formula  symmetry  system  method  remark  result
bixbyite In2O3  Ia-3  cadmium-for-indium substitution, charge 0, spin 1/2, on the In site with 6 O at a mean 2.19 Å, about C2 symmetry, nucleus: In with 6 O at 2.17 to 2.19 Å, 2.19 Å from the atom with the most spin, mean of 2 alike  PBEsol on HSE06 geometries  the isotropic part lacks core polarization  isotropic ¹¹⁵In hyperfine coupling a -48.8 MHz; axial ¹¹⁵In hyperfine coupling b (A∥ = a + 2b) 1.52 MHz
V_N defect in the interface region of SiO2 on GaN(1-100)  -  3.3 Å inside the GaN layer from interface no. 1, 4-fold Ga coordination  HSE06  one site in one model; shallow levels aren't counted  stable charge with the Fermi level at the VBM of GaN 3 e; stable charge with the Fermi level at the CBM of GaN -1 e
adsorbate-free Ge(100) with buckled Ge-Ge dimers in a p(2×2) arrangement  -  C atom (bonded to 3 H and N; one of 3 alike) of intact adsorbed NMe3, at a coverage of 0.78/nm²  PBEsol ΔSCF on r2SCAN+rVV10 geometries  not checked against measurements  core-level C 1s binding-energy shift (relative to C bonded to 3 H and N in gaseous NMe3) -0.42 eV
hydroxyl-terminated β-Ga2O3(010), 5.8 terminal OH and 5.8 bridging OH per nm²  -  reaction O-Sn(NMe2)3* + H2O → O-Sn(NMe2)2(OH)* + HNMe2 (co-reactant's ligand exchange; following O-H* + Sn(NMe2)4 → O-Sn(NMe2)3* + HNMe2; the grafted Sn is bonded to one O and one OH of the surface), A = 1.37 nm² per surface cell  HSE06-D3(BJ)//r2SCAN+rVV10  not checked against measurements; the reference surface relaxed to a lower form  adsorption energy before reaction (negative if bound) -0.77 eV; reaction energy (from the separated reactants to the separated products) -0.20 eV; reaction energy (from the separated reactants to the separated products, at the best site found) -0.53 eV; reaction energy (from the separated reactants to the adsorbed products, before desorption) 0.00 eV
transition state of the gas-phase ligand exchange Ti(N(CH3)2)2Cl2 + SiH2Cl2 → Ti(N(CH3)2)Cl3 + SiH2ClN(CH3)2  -  step 2 of 2 along the singlet reaction coordinate  ωB97X-D3(BJ)  -  magnitude of the imaginary frequency 101 cm-1; total Hirshfeld charge on the first reactant's atoms 0.13 e
monoclinic ZrO2  -  complex of a nitrogen-for-oxygen substitution and a niobium-for-zirconium substitution, energetically preferred configuration in each charge state  HSE06  the supercell may bias an open shell's anisotropy; not checked against measurements  change in formation energy at a hydrostatic volume change of -1.5% (charge -1, Fermi level at the valence band top) 13 meV; change in formation energy at a hydrostatic volume change of +1.5% (charge -1, Fermi level at the valence band top) 15 meV; change in formation energy at -2% biaxial strain in the (001) plane (charge -1, Fermi level at the valence band top) 80 meV; change in formation energy at +2% biaxial strain in the (001) plane (charge -1, Fermi level at the valence band top) -18 meV; change in formation energy at -1% strain under uniaxial stress along [100] (charge -1, Fermi level at the valence band top) 32 meV; change in formation energy at +1% strain under uniaxial stress along [100] (charge -1, Fermi level at the valence band top) -26 meV
an O vacancy in amorphous In-Ga-Zn oxide (In:Ga:Zn = 2:1:1)  -  171-atom sample no. 2  HISS + transition-state theory with r2SCAN prefactors  a learned potential made the glass; not checked against measurements; corrected for the glass's own relaxation  activation energy of the defect's diffusivity (charge +2, 100 to 400 °C) 1.27 eV; log10 of the diffusivity's Arrhenius prefactor in cm²/s (charge +2, 100 to 400 °C) 0.0
the aqueous cleavage of the Si-O bond of Si(OH)2F-OSi(OH)3 (a cluster model of SiO2) by H3PO4  -  6 further explicit waters, etchant at 1 mol/L, associative path  PBE0-D3(BJ)/SMD//B3LYP-D4  this method missed its lab check; the change with temperature is unreliable  log10 of the Eyring rate per bond in s⁻¹ (80 °C, 1 mol/L of etchant) 3.0; log10 of the Eyring rate per bond in s⁻¹ (160 °C, 1 mol/L of etchant) 2.5
Ni(CH2CHCH2)Cp adsorbed on Ni/Si-terminated NiSi(111) precovered with 4.3 I per nm²  -  1.16 nm² cell  RPBE//rev-vdW-DF2  the same calculation in rev-vdW-DF2 missed its lab check on clean surfaces; it binds differently on the clean surface  change in adsorption energy from the clean surface (positive if weaker) 1.34 eV
Cu(acac)2 adsorbed on Al-terminated θ-CuAl2(001) precovered with 16.4 H per nm²  -  1.83 nm² cell, acac: acetylacetonate  optB88-vdW//rev-vdW-DF2  the same calculation in rev-vdW-DF2 missed its lab check on clean surfaces; the surface itself rearranges; the layer rearranges into a higher form than its reference, and a lower one may exist; may include a further rebuilding of the surface  adsorption energy (negative if bound) -4.46 eV
gas-phase dissociative ionization e⁻ + BMe2(NMe2) → BMe2 + NMe2⁺ (rearranged) + 2 e⁻  -  -  B2GP-PLYP-D3(BJ)//ωB97X-D3(BJ)  not checked against measurements  thermochemical threshold energy at 0 K 10.96 eV
In-substituted Zn2SnO4 (P4122) (3.12% Zn-site substitution, [In] = 7.7×10²⁰ cm⁻³)  -  dopants: neutral and periodic, site neighbors: 6 O, lattice: undoped r2SCAN, site symmetry: 2, SOC: off  LAK on r2SCAN geometries  the same calculation in HSE06 missed its lab check; another form is close in energy, and other methods may prefer it  calculated change in the band gap (undoped host with as many electrons in jellium) -0.004 eV; rise of the absorption edge (undoped host with as many electrons in jellium) 0.940 eV; optical effective mass (undoped host with as many electrons in jellium) 0.399 m_e; unscreened plasma energy (undoped host with as many electrons in jellium) 1.63 eV